Simulation summary

Hf6Mo3TlIn2 (space group Cmmm, #65) by LDA (VWN) (remark: doubtful: it includes the strain energy of another functional's geometry) => formation energy referenced to the P4/mmm phases of Hf2MoIn and Hf2MoTl 1.036 meV/atom